Calculated properties

Compound, Space group, Method, Remark, Result
hexagonal La3MnWO6S3, #176, r²SCAN, has imaginary modes, wavenumber of the most imaginary phonon mode -132 cm⁻¹
CuAlOSe, P4/nmm, r²SCAN, has imaginary modes, wavenumber of the most imaginary phonon mode -138 cm⁻¹
triclinic Pr2Mn3Sb4S12, #2, r²SCAN, has imaginary modes, wavenumber of the most imaginary phonon mode -30 cm⁻¹; max. phonon frequency 338 cm⁻¹; highest zone-center longitudinal optical phonon frequency 337 cm⁻¹
tetragonal RbK2PdF5, #127, r²SCAN, has imaginary modes, wavenumber of the most imaginary phonon mode -17 cm⁻¹; max. phonon frequency 583 cm⁻¹; highest zone-center longitudinal optical phonon frequency 583 cm⁻¹
monoclinic CrSn(SO4)2, #12, r2SCAN+U, has imaginary modes, wavenumber of the most imaginary phonon mode -71 cm⁻¹; max. phonon frequency 1277 cm⁻¹; highest zone-center longitudinal optical phonon frequency 1275 cm⁻¹
orthorhombic SrYAgTe3, #63, r2SCAN+rVV10, has imaginary modes, wavenumber of the most imaginary phonon mode -9 cm⁻¹; max. phonon frequency 186 cm⁻¹; highest zone-center longitudinal optical phonon frequency 186 cm⁻¹
tetragonal Na2CoP2O7, -, r2SCAN+U, has imaginary modes, wavenumber of the most imaginary phonon mode -105 cm⁻¹; max. phonon frequency 1232 cm⁻¹
orthorhombic BaLaAuTe3, #63, r2SCAN+rVV10, has imaginary modes, wavenumber of the most imaginary phonon mode -7 cm⁻¹; max. phonon frequency 164 cm⁻¹; highest zone-center longitudinal optical phonon frequency 164 cm⁻¹
SrV2F12, P-4m2, r2SCAN+rVV10, has imaginary modes, wavenumber of the most imaginary phonon mode -53 cm⁻¹; max. phonon frequency 825 cm⁻¹; highest zone-center longitudinal optical phonon frequency 825 cm⁻¹
tetragonal Ba3GeO5, #140, r²SCAN, has imaginary modes, wavenumber of the most imaginary phonon mode -81 cm⁻¹; max. phonon frequency 774 cm⁻¹; highest zone-center longitudinal optical phonon frequency 774 cm⁻¹
rhombohedral BaHfF6, #166, r²SCAN, has imaginary modes, wavenumber of the most imaginary phonon mode -56 cm⁻¹; max. phonon frequency 609 cm⁻¹
AgMn(SeO4)2, C2/m, r²SCAN, has imaginary modes, wavenumber of the most imaginary phonon mode -93 cm⁻¹
FrTl4Cl5, Immm, r2SCAN+rVV10, has imaginary modes, wavenumber of the most imaginary phonon mode -28 cm⁻¹; max. phonon frequency 189 cm⁻¹; highest zone-center longitudinal optical phonon frequency 189 cm⁻¹
Ca2Ta2O7, Cmc21, r²SCAN, has imaginary modes, wavenumber of the most imaginary phonon mode -123 cm⁻¹; max. phonon frequency 938 cm⁻¹; highest zone-center longitudinal optical phonon frequency 883 cm⁻¹
cubic Ba2DyBiO6, #225, r²SCAN, has imaginary modes, wavenumber of the most imaginary phonon mode -103 cm⁻¹; max. phonon frequency 723 cm⁻¹
LaIr3, R-3m, r²SCAN, has imaginary modes, wavenumber of the most imaginary phonon mode -7 cm⁻¹; max. phonon frequency 221 cm⁻¹
BaBi2Se4, Cmcm, r2SCAN+rVV10, has imaginary modes, wavenumber of the most imaginary phonon mode -20 cm⁻¹; max. phonon frequency 196 cm⁻¹; highest zone-center longitudinal optical phonon frequency 196 cm⁻¹
BiGaSe3, P21/m, r2SCAN+rVV10, has imaginary modes, wavenumber of the most imaginary phonon mode -13 cm⁻¹; max. phonon frequency 315 cm⁻¹
rhombohedral NaZn4As3, #166, r²SCAN, has imaginary modes, wavenumber of the most imaginary phonon mode -28 cm⁻¹; max. phonon frequency 255 cm⁻¹; highest zone-center longitudinal optical phonon frequency 255 cm⁻¹
monoclinic BiGaHfO5, #15, r²SCAN, has imaginary modes, wavenumber of the most imaginary phonon mode -109 cm⁻¹; max. phonon frequency 809 cm⁻¹
triclinic LaCrRuO6, #2, r2SCAN+U, has imaginary modes, wavenumber of the most imaginary phonon mode -14 cm⁻¹; max. phonon frequency 711 cm⁻¹
Sb4As2Se3, C2/m, r2SCAN+rVV10, has imaginary modes, wavenumber of the most imaginary phonon mode -71 cm⁻¹
tetragonal Cs2TlFeO4, #82, r2SCAN+U, has imaginary modes, wavenumber of the most imaginary phonon mode -24 cm⁻¹; max. phonon frequency 654 cm⁻¹
monoclinic K2SiSe3, #12, r2SCAN+rVV10, has imaginary modes, wavenumber of the most imaginary phonon mode -11 cm⁻¹; max. phonon frequency 498 cm⁻¹; highest zone-center longitudinal optical phonon frequency 498 cm⁻¹
NaSbF6, Fm-3m, r²SCAN, has imaginary modes, wavenumber of the most imaginary phonon mode -31 cm⁻¹; max. phonon frequency 698 cm⁻¹; highest zone-center longitudinal optical phonon frequency 698 cm⁻¹
rhombohedral LiC3O3N3H3Cl, #160, r2SCAN+rVV10, has imaginary modes, wavenumber of the most imaginary phonon mode -30 cm⁻¹; max. phonon frequency 3223 cm⁻¹
trigonal RbScCr2O8, #164, r²SCAN, has imaginary modes, wavenumber of the most imaginary phonon mode -25 cm⁻¹; max. phonon frequency 1046 cm⁻¹; highest zone-center longitudinal optical phonon frequency 1045 cm⁻¹
monoclinic SrSn2F6, #15, r²SCAN, has imaginary modes, wavenumber of the most imaginary phonon mode -52 cm⁻¹; max. phonon frequency 501 cm⁻¹; highest zone-center longitudinal optical phonon frequency 499 cm⁻¹
cubic Rb6SbO5Cl, #216, r2SCAN+rVV10, has imaginary modes, wavenumber of the most imaginary phonon mode -44 cm⁻¹; max. phonon frequency 735 cm⁻¹; highest zone-center longitudinal optical phonon frequency 734 cm⁻¹
hexagonal LuYO3, #194, r²SCAN, has imaginary modes, wavenumber of the most imaginary phonon mode -84 cm⁻¹; max. phonon frequency 654 cm⁻¹; highest zone-center longitudinal optical phonon frequency 653 cm⁻¹
KTlMn2Cl6, C2/c, r2SCAN+U+rVV10, has imaginary modes, wavenumber of the most imaginary phonon mode -13 cm⁻¹; max. phonon frequency 345 cm⁻¹; highest zone-center longitudinal optical phonon frequency 345 cm⁻¹
orthorhombic HgSnSe, #67, r2SCAN+rVV10, has imaginary modes, wavenumber of the most imaginary phonon mode -50 cm⁻¹; max. phonon frequency 158 cm⁻¹